CsCl-type AlCo, neutral Co-on-Al antisite (Co(Al)), 32-atom simulation cell, Co-rich chemical potentials / LDA (remark: doubtful: it includes the strain energy of another functional's geometry) / formation energy: 0.79 eV